## near-interface N_O in an a-Al2O3/a-InGaZn4O7 stack, 6.4 Å into the amorphous InGaZn4O7 from interface 1, at a site bonded to 1 Ga + 1 In + 2 Zn
HISS results
remark: one site in one model; a metastable level in HSE06; a nearby site is lower; a lower state of another sort isn't counted; includes a wider rearrangement of the stack; not converged with the cell's size; the same calculation in HSE06 missed its lab check
Fermi level above the amorphous InGaZn4O7 VBM at which charge states +5 and +4 have equal formation energy: 1.97 eV
Fermi level above the amorphous InGaZn4O7 VBM at which charge states +5 and +3 have equal formation energy: 1.81 eV

## interstitial C near the a-HfO2/a-InGaZn4O7 interface, 0.4 Å into the amorphous HfO2 from interface 2, bonded to 3 O at charge +4, bonded to 2 O + 1 Zn at charge +2
DFT (r2SCAN) results
remark: one site in one model; a metastable level in HSE06; not converged with the cell's size; the same calculation in HSE06 missed its lab check
Fermi level above the amorphous InGaZn4O7 VBM at which charge states +3 and +2 have equal formation energy: 1.22 eV